Ni7AgIn4 (Imm2), at 10 GPa | PBEsol | density of states within about 0.4 eV of the Fermi energy: 0.637 states/eV per atom
NpSi3 (P4/mmm) | LDA | density of states within about 0.4 eV of the Fermi energy: 1.171 states/eV per atom | modulus of rigidity (Hill average): 106.7 GPa | VRH Young's modulus: 250.8 GPa | C11: 231.7 GPa | C12: 82.32 GPa | C13: 66.10 GPa
O4SrW (No. 13) | M05 | computed direct band gap: 6.029 eV
InIrSr (No. 62) | LDA | density of states within about 0.4 eV of the Fermi energy: 0.453 states/eV per atom